Simulation summary

crystal; symmetry; case; theory; remark; mean electron effective mass [m_e]
ZrPdS4; P2/m; -; r2SCAN+rVV10; -; 0.38
AlNbO4 (aluminum orthoniobate); P-4m2; -; PBE; doubtful; 0.72
ordered Ge1.5Si1.5N4; Pm; (001) biaxial strain, ε = -1.5%; PBEsol; -; 0.37
ordered Sn0.5Ge0.5S1.5Se0.5; P1; -; r²SCAN; -; 0.38